First-principles data

CsLi2As (Pmmn, no. 59) by DFT-PBEsol -> Debye temperature derived from elastic moduli 204.2 K